First-principles data

formula & system & functional & remark & QTAIM charge on the reacting O atom at the transition state [e] & QTAIM charge on the reacting Si atom at the transition state [e] \\
\hline
(101) face of α-cristobalite (SiO2) bearing 4.9 single silanols (≡Si–OH) per square nanometre & reaction O-H* + SiH2(NHtBu)2 → O-SiH(NHtBu)2* + H2 (first ligand exchange), 1.63 nm² surface cell & r2SCAN+rVV10 & charges from the smooth valence density & -1.52 & 2.95 \\